First-principles data

SrNi2As2 (I4/mmm), (100)-plane biaxial strain: +1.5% / DFT (PBEsol) / DOS near E_F (about ±0.2 eV): 0.584 states/eV per atom / strain energy: 4.033 meV/atom / avg. in-plane stress (+ = tension): 2.287 GPa
Co2NiAl3 (C2/m), (001)-plane biaxial strain: -1.5% / r2SCAN+rVV10 / DOS near E_F (about ±0.2 eV): 0.393 states/eV per atom / strain energy: 4.757 meV/atom / avg. in-plane stress (+ = tension): -4.412 GPa
TaTi3C2N2 (P3m1), using the TaMo3C2N2 cell parameters / rev-vdW-DF2 / DOS near E_F (about ±0.2 eV): 0.570 states/eV per atom
ordered In0.5Al0.5P0.25Sb0.75 (R3m), -3% biaxial strain parallel to (0001), zero out-of-plane strain / DFT (r2SCAN) / DOS near E_F (about ±0.2 eV): 0.031 states/eV per atom / strain energy: 22.35 meV/atom / avg. in-plane stress (+ = tension): -4.277 GPa
δ-AuSn, [11-20] axis strained uniaxially by +1% / LAK / DOS near E_F (about ±0.2 eV): 0.308 states/eV per atom / average band velocity magnitude at E_F: 11.77 10⁵ m/s
In4N2PBi (P3m1) / rev-vdW-DF2 / DOS near E_F (about ±0.2 eV): 0.252 states/eV per atom
Al2In2PAs3 (C2/m) / DFT (PBEsol) / DOS near E_F (about ±0.2 eV): 0.422 states/eV per atom
AlB2 (P6/mmm), +1% axial strain along [0001] at fixed cross-section / DFT (r2SCAN) / DOS near E_F (about ±0.2 eV): 0.118 states/eV per atom / strain energy: 1.196 meV/atom / uniaxial stress σ (positive in tension): 3.858 GPa
VMo3 (Immm) / LAK / DOS near E_F (about ±0.2 eV): 0.473 states/eV per atom / average band velocity magnitude at E_F: 6.673 10⁵ m/s
AgPdO2 (Pmmm) / DFT (PBEsol) / DOS near E_F (about ±0.2 eV): 0.425 states/eV per atom / average band velocity magnitude at E_F: 3.305 10⁵ m/s / ħω_p (directional average): 3.242 eV / orientationally averaged ρλ figure of merit: 18.09 10⁻¹⁶ Ω m²
Sc2TiGeN (P4/mmm) / hybrid DFT (HSE06) (remark: doubtful: a missing or small moment may come from starting with too little spin, or none) / DOS near E_F (about ±0.2 eV): 0.705 states/eV per atom
Ta3Ru (Pm-3n) / rev-vdW-DF2 / DOS near E_F (about ±0.2 eV): 0.613 states/eV per atom / E − E(P4/mmm): 19.10 meV/atom